{"compound": "Hf₂Pd₂GaBi", "space_group": "P4̄m2, #115", "method": "PBEsol", "remark": "without LO-TO splitting", "highest phonon wavenumber at q = 0 (without LO–TO splitting) [1/cm]": 193}
{"compound": "V₂Se", "space_group": "P4/nmm, #129", "system": "+2.4% strain applied along the [001] axis", "method": "LDA (VWN)", "average DOS within approximately ±0.2 eV of the Fermi level [states/eV per atom]": 0.859}
{"compound": "Sc₂PSe", "space_group": "Pmmn, #59", "system": "(001) biaxial strain, ε = +0.75%", "method": "PBEsol", "calculated energy gap [eV]": 0.00}
{"compound": "Ta5Nb3", "space_group": "Im-3m", "method": "r2SCAN", "mass density [g cm⁻³]": 13.62, "mean NN distance [Å]": 2.862, "length of lattice vector a [Å]": 6.609, "average nearest-neighbor distance at the 8-coordinate Nb site [Å]": 2.862}
{"compound": "Hf₂TlN", "space_group": "R3m, #160", "method": "TM", "calculated energy gap [eV]": 0.00}
{"compound": "Sr3Fe3Si2NbO14", "space_group": "P321", "system": "spins parallel", "method": "OFR2", "volume [Å³/atom]": 13.3}
{"compound": "SnSiN2", "space_group": "P-6m2", "method": "r2SCAN+rVV10", "average DOS within approximately ±0.2 eV of the Fermi level [states/eV per atom]": 0.479, "mean Fermi velocity ⟨vF⟩ [10⁵ m/s]": 4.225}
{"compound": "MgCo₂Si", "space_group": "Fm3̄m, #225", "method": "PBEsol", "average DOS within approximately ±0.2 eV of the Fermi level [states/eV per atom]": 0.540, "mean Fermi velocity ⟨vF⟩ [10⁵ m/s]": 2.749}